DFT results

In2Al4AsSb5 in No. 1, neutral Al vacancy (site 1 of 4), 24-site supercell, all Δμ = 0 relative to the elemental phases
functional: PBEsol+D3(BJ)
ΔEf: 2.46 eV

Sc2NiIn in No. 123, neutral interstitial C atom, 32-site supercell, all Δμ = 0 relative to the elemental phases
functional: HSE06
remark: doubtful: it includes the strain energy of another functional's geometry
ΔEf: -0.95 eV

ZrRuCo2B in No. 123, neutral Ru-on-Co antisite defect, 30-site supercell, all Δμ = 0 relative to the elemental phases
functional: r2SCAN+rVV10
ΔEf: -0.40 eV

YSc2Al3N6 in P-3m1, neutral Sc vacancy, 48-atom cell, from the pure elements
functional: r2SCAN+rVV10
ΔEf: 9.94 eV